First-principles data

r²SCAN predicts that CoFeB [Fmmm, #69] has a density ρ of 7.87 g/cm3, a formation energy ΔEcp relative to the most competing phases of 45 meV atom⁻¹, a cohesive energy (E_coh) of 5.41 eV per atom and a density of states at the Fermi energy of 0.51 per eV per atom.
r²SCAN predicts that Ti6Sn2As [P-62m] has a density ρ of 6.18 g/cm3, a formation energy ΔEcp relative to the most competing phases of 0 meV atom⁻¹, a cohesive energy (E_coh) of 4.73 eV per atom and a density of states at the Fermi energy of 0.55 per eV per atom.
r²SCAN+rVV10 predicts that Zn3HgTe4 [Pmn2_1, #31] has a density ρ of 6.36 g/cm3, a formation energy ΔEcp relative to the most competing phases of 9 meV atom⁻¹ and a cohesive energy (E_coh) of 2.39 eV per atom.
r²SCAN predicts that lautite (CuAsS) has a density ρ of 4.90 g/cm3, a formation energy ΔEcp relative to the most competing phases of -13 meV atom⁻¹ and a cohesive energy (E_coh) of 3.47 eV per atom. Measurements on CuAsS (lautite, Pna21) find a density of 4.9 g/cm³ (measured).
r²SCAN gives LaCuSi [P63/mmc] a density ρ of 5.93 g/cm3, a formation energy ΔEcp relative to the most competing phases of -41 meV atom⁻¹, a cohesive energy (E_coh) of 4.83 eV per atom and a density of states at the Fermi energy of 0.30 per eV per atom.
r²SCAN+rVV10 gives thorium tritelluride [Cmcm, #63] a density ρ of 8.00 g/cm3, a formation energy ΔEcp relative to the most competing phases of 45 meV atom⁻¹, a cohesive energy (E_coh) of 4.56 eV per atom and a density of states at the Fermi energy of 0.30 per eV per atom. Experimentally, ThTe3 (monoclinic, P21/m) has a density of 7.4 g/cm³ (pycnometric).
r²SCAN+rVV10 gives IrSb16Si15Te48 [P1, #1] a density ρ of 5.59 g/cm3, a formation energy ΔEcp relative to the most competing phases of 22 meV atom⁻¹, a cohesive energy (E_coh) of 3.19 eV per atom and a density of states at the Fermi energy of 0.00 per eV per atom.
r²SCAN predicts that ReTaSi [P-62m, #189] has a density ρ of 14.84 g/cm3, a cohesive energy (E_coh) of 7.25 eV per atom and a density of states at the Fermi energy of 0.731 per eV per atom.
r²SCAN gives ZrGe2O6 [P4_2/mnm, #136] a density ρ of 5.85 g/cm3, a formation energy ΔEcp relative to the most competing phases of 124 meV atom⁻¹ and a cohesive energy (E_coh) of 5.74 eV per atom.
r²SCAN+rVV10 predicts that Ni3Sn4 [C2/m] has a density ρ of 8.82 g/cm3, a formation energy ΔEcp relative to the most competing phases of -5 meV atom⁻¹, a cohesive energy (E_coh) of 4.30 eV per atom and a density of states at the Fermi energy of 0.39 per eV per atom. In experiments on it, the density is 8.65 g/cm³ (298 K).
r²SCAN predicts that CaMg2Sb2 [P-3m1] has a density ρ of 3.88 g/cm3, a formation energy ΔEcp relative to the most competing phases of -98 meV atom⁻¹ and a cohesive energy (E_coh) of 3.01 eV per atom. When CaMg2Sb2 (P-3m1) is measured, the density is 3.95 g/cm³ (Al2CaSi2 type, direct density measurement).
GGA-PBEsol predicts that Pt2Pd3 [I4/mmm, #139] has a density ρ of 16.03 g/cm3 and a density of states at the Fermi energy of 2.05 per eV per atom.
r²SCAN gives NiFe3Mo6N2 [P2_1, #4] a density ρ of 9.23 g/cm3, a formation energy ΔEcp relative to the most competing phases of 39 meV atom⁻¹, a cohesive energy (E_coh) of 5.34 eV per atom and a density of states at the Fermi energy of 0.56 per eV per atom.
r²SCAN+rVV10 predicts that Ca2SrP2 [P-3m1, #164] has a density ρ of 2.70 g/cm3, a formation energy ΔEcp relative to the most competing phases of -40 meV atom⁻¹ and a cohesive energy (E_coh) of 4.05 eV per atom.
r²SCAN+rVV10 predicts that ZrAsS [Immm, #71] has a density ρ of 5.73 g/cm3, a formation energy ΔEcp relative to the most competing phases of -54 meV atom⁻¹, a cohesive energy (E_coh) of 5.49 eV per atom and a density of states at the Fermi energy of 0.19 per eV per atom.
r²SCAN gives BaMg6O17As4 [R-3m, #166] a density ρ of 4.27 g/cm3, a formation energy ΔEcp relative to the most competing phases of 154 meV atom⁻¹ and a cohesive energy (E_coh) of 4.74 eV per atom.
r²SCAN gives Cr5SiB2 [I4/mcm, #140] a density ρ of 6.15 g/cm3, a formation energy ΔEcp relative to the most competing phases of 27 meV atom⁻¹, a cohesive energy (E_coh) of 4.58 eV per atom and a density of states at the Fermi energy of 0.34 per eV per atom.
r²SCAN+rVV10 predicts that ZrAsSe [C2/m] has a density ρ of 6.70 g/cm3, a formation energy ΔEcp relative to the most competing phases of 68 meV atom⁻¹, a cohesive energy (E_coh) of 5.15 eV per atom and a density of states at the Fermi energy of 0.04 per eV per atom.
r²SCAN+rVV10 predicts that scandium oxybromide [Pmmn, #59] has a density ρ of 3.87 g/cm3, a formation energy ΔEcp relative to the most competing phases of -35 meV atom⁻¹ and a cohesive energy (E_coh) of 5.93 eV per atom.
r²SCAN predicts that CuAlSiO4 [I-4] (no spin) has a density ρ of 3.66 g/cm3 and a cohesive energy (E_coh) of 5.82 eV per atom.
r²SCAN predicts that Cd4HgTe5 [I-4, #82] has a density ρ of 6.06 g/cm3, a formation energy ΔEcp relative to the most competing phases of 3 meV atom⁻¹ and a cohesive energy (E_coh) of 2.10 eV per atom.
r²SCAN+rVV10 predicts that suredaite (SnPbS3) has a density ρ of 5.90 g/cm3 and a cohesive energy (E_coh) of 3.73 eV per atom. When it is measured, the density is 5.96 g/cm³ (orthorhombic).
r²SCAN+rVV10 predicts that Ga3CdSr [I-4m2, #119] has a density ρ of 6.25 g/cm3, a formation energy ΔEcp relative to the most competing phases of 12 meV atom⁻¹, a cohesive energy (E_coh) of 2.91 eV per atom and a density of states at the Fermi energy of 0.23 per eV per atom.
r²SCAN gives AgCu2La2 [P4/mbm, #127] a density ρ of 7.30 g/cm3, a formation energy ΔEcp relative to the most competing phases of 40 meV atom⁻¹, a cohesive energy (E_coh) of 3.89 eV per atom and a density of states at the Fermi energy of 0.73 per eV per atom.